DFT results

At the HSE06 level, the point defect F_O (site 5 of 6) in magnesium zinc tin oxide MgZnSnO4 (Cm) (site fraction 1/16) (remark: doubtful: it includes the strain energy of another functional's geometry) shows a substitution energy of 0.30 eV.
At the PBEsol level, the point defect As_Si (site 1 of 2) in ordered Mg0.5Zn1.5RhSi (P3m1) (site fraction 1/8) shows a substitution energy of 0.64 eV.